crystal & case & functional & remark & result \\
\hline
amorphous In-Ga-Zn oxide (In:Ga:Zn = 2:1:1) & O atom (bonded to 1 In and 2 Ga; 3.84 Å from the defect) at interstitial H (charge +1; as a hydroxyl; nearest metals In at 2.4 Å, In at 2.5 Å, Ga at 2.6 Å, In at 2.8 Å and In at 3.0 Å) & DFT (r2SCAN) & such values missed their lab check; a learned potential made the glass & quadrupole coupling C_Q of ¹⁷O 4.86 MHz; field-gradient asymmetry η 0.29 \\
a-InGaO (In:Ga = 1:2) & O atom (bonded to 1 In and 2 Ga; 3.34 Å from the defect) at an O vacancy (charge 0; the missing O was bonded to 2 In and 2 Ga; nearest metals Ga at 1.8 Å, In at 1.8 Å, Ga at 2.2 Å, In at 2.8 Å and Ga at 3.5 Å) & LAK on r2SCAN geometries & such values missed their lab check; a learned potential made the glass; includes a lasting rearrangement of the glass & quadrupole coupling C_Q of ¹⁷O 4.52 MHz \\
low-density a-InGaZnO$_{4}$ (ρ = 5.53 g/cm³) & O atom (bonded to 3 In and 1 Ga; 2.73 Å from the defect) at interstitial H (charge +1; as a hydroxyl; nearest metals In at 2.6 Å, In at 2.6 Å, Zn at 2.8 Å, Ga at 3.0 Å and Ga at 3.0 Å) & DFT (r2SCAN) & such values missed their lab check; a learned potential made the glass & quadrupole coupling C_Q of ¹⁷O -2.43 MHz; field-gradient asymmetry η 0.18 \\
amorphous In-Ga-Zn oxide (In:Ga:Zn = 2:1:2) & O atom (bonded to 3 In and 1 Zn; 3.00 Å from the defect) at an O vacancy (charge +2; the missing O was bonded to 2 In, 1 Ga and 1 Zn; nearest metals Zn at 2.0 Å, Ga at 2.4 Å, In at 2.4 Å, In at 2.4 Å and Zn at 3.2 Å) & LAK on r2SCAN geometries & such values missed their lab check; a learned potential made the glass; includes a lasting rearrangement of the glass & quadrupole coupling C_Q of ¹⁷O 2.65 MHz \\
amorphous multicomponent oxide with In, Ga and Zn cations in a mole ratio of 3:1:2 & O atom (bonded to 3 In and 1 Zn; 3.29 Å from the defect) at interstitial H (charge +1; as a hydroxyl; nearest metals Zn at 2.4 Å, In at 2.7 Å, In at 2.7 Å, In at 2.7 Å and Ga at 3.4 Å) & HSE06 on r2SCAN geometries & such values missed their lab check; a learned potential made the glass & quadrupole coupling C_Q of ¹⁷O 3.71 MHz \\
amorphous multicomponent oxide with In, Ga and Zn cations in a mole ratio of 1:1:4 & O atom (bonded to 3 In and 1 Zn; to 3 In and 2 Zn without the defect; 3.08 Å from the defect) at an O vacancy holding two H (charge 0; as two H on metals; the missing O was bonded to 1 In and 3 Zn; nearest metals Zn at 1.9 Å, Zn at 2.1 Å, Zn at 2.3 Å, In at 2.6 Å and Zn at 3.1 Å) & DFT (r2SCAN) & such values missed their lab check; a learned potential made the glass & quadrupole coupling C_Q of ¹⁷O -0.76 MHz; field-gradient asymmetry η 0.46 \\
a-GaZnO (Ga:Zn = 1:2) & O atom (bonded to 1 Ga and 2 Zn; 3.52 Å from the defect) at interstitial H (charge +1; as a hydroxyl; nearest metals Zn at 2.5 Å, Zn at 2.7 Å, Zn at 2.8 Å, Ga at 2.8 Å and Ga at 3.1 Å) & HSE06 on r2SCAN geometries & such values missed their lab check; a learned potential made the glass; includes a lasting rearrangement of the glass & quadrupole coupling C_Q of ¹⁷O 4.82 MHz \\
amorphous multicomponent oxide with In, Ga and Zn cations in a mole ratio of 1:2:1 & O atom (bonded to 1 In, 1 Ga and 1 Zn; 3.91 Å from the defect) at an O vacancy holding one H (charge -1; as H on metal; the missing O was bonded to 1 In and 2 Ga; nearest metals In at 1.6 Å, Ga at 1.7 Å, Ga at 2.0 Å, Zn at 3.4 Å and In at 3.8 Å) & LAK on r2SCAN geometries & such values missed their lab check; a learned potential made the glass; metals trap two of the electrons, and in HSE06 such forms are almost never as stable as charge +1 & quadrupole coupling C_Q of ¹⁷O 3.54 MHz \\
amorphous multicomponent oxide with In, Ga and Zn cations in a mole ratio of 5:1:3 & O atom (bonded to 3 In and 1 Zn; 3.40 Å from the defect) at interstitial H (charge -1; as H on metal; nearest metals In at 1.9 Å, In at 1.9 Å, In at 2.5 Å, In at 2.8 Å and Zn at 3.3 Å) & HSE06 on r2SCAN geometries & such values missed their lab check; a learned potential made the glass; usually not the lowest form at this charge & quadrupole coupling C_Q of ¹⁷O -3.68 MHz \\
amorphous multicomponent oxide with In, Ga and Zn cations in a mole ratio of 4:2:3 & O atom (bonded to 2 In and 2 Zn at 1.89 to 2.16 Å), defect-free quenched configuration #4 & r2SCAN with semicore states & such values missed their lab check; a learned potential made the glass & quadrupole coupling C_Q of ¹⁷O -2.33 MHz \\
amorphous multicomponent oxide with In, Ga and Zn cations in a mole ratio of 4:1:1 & O atom (bonded to 2 In and 1 Ga; 3.44 Å from the defect) at an O vacancy holding one H (charge -1; as H on metal; the missing O was bonded to 1 In and 2 Ga; nearest metals Zn at 1.7 Å, In at 1.8 Å, In at 2.3 Å, In at 2.4 Å and Ga at 3.5 Å) & DFT (r2SCAN) & such values missed their lab check; a learned potential made the glass; metals trap two of the electrons, and in HSE06 such forms are almost never as stable as charge +1 & quadrupole coupling C_Q of ¹⁷O 5.41 MHz; field-gradient asymmetry η 0.16 \\
Ga$_{2}$O$_{3}$ in the amorphous phase & O atom (of a hydroxyl; neighbours Ga at 1.83 Å (which has 4 O), Ga at 1.93 Å (5 O); H at 1.019 Å; 1.02 Å from the defect) at interstitial H (charge -1; as a hydroxyl; nearest metals Ga at 2.2 Å, Ga at 2.7 Å, Ga at 3.0 Å, Ga at 3.2 Å and Ga at 3.3 Å) & LAK on r2SCAN geometries & such values missed their lab check; a learned potential made the glass; metals trap two of the electrons, and in HSE06 such forms are almost never as stable as charge +1; includes a lasting rearrangement of the glass & quadrupole coupling C_Q of ¹⁷O 6.41 MHz; field-gradient asymmetry η 0.47 \\
a-InGaO (In:Ga = 3:1) & O atom (bonded to 2 In and 1 Ga at 1.90 to 2.05 Å), defect-free quenched configuration #1 & DFT (r2SCAN) & such values missed their lab check; a learned potential made the glass & quadrupole coupling C_Q of ¹⁷O 5.86 MHz; field-gradient asymmetry η 0.02 \\
a-InGaO (In:Ga = 2:1) & O atom (bonded to 3 In and 1 Ga; 3.94 Å from the defect) at an O vacancy holding one H (charge -1; as H on metal; the missing O was bonded to 2 In and 1 Ga; nearest metals In at 1.4 Å, In at 1.9 Å, Ga at 2.2 Å, In at 3.4 Å and In at 3.4 Å) & HSE06 on r2SCAN geometries & such values missed their lab check; a learned potential made the glass; metals trap two of the electrons, and in HSE06 such forms are almost never as stable as charge +1 & quadrupole coupling C_Q of ¹⁷O -2.06 MHz \\
amorphous In-Ga-Zn oxide (In:Ga:Zn = 10:1:1) & O atom (bonded to 4 In; to 3 In without the defect; 2.66 Å from the defect) at interstitial H (charge -1; as H on metal; nearest metals In at 1.8 Å, In at 2.1 Å, In at 2.8 Å, In at 2.8 Å and In at 2.8 Å) & HSE06 on r2SCAN geometries & such values missed their lab check; a learned potential made the glass; usually not the lowest form at this charge & quadrupole coupling C_Q of ¹⁷O 3.06 MHz \\
a-InZnO (In:Zn = 1:3) & O atom (bonded to 4 Zn; 2.62 Å from the defect) at interstitial H (charge +1; as a hydroxyl; nearest metals Zn at 2.3 Å, Zn at 2.4 Å, Zn at 2.4 Å, Zn at 2.6 Å and Zn at 2.6 Å) & HSE06 on r2SCAN geometries & such values missed their lab check; a learned potential made the glass & quadrupole coupling C_Q of ¹⁷O 1.72 MHz \\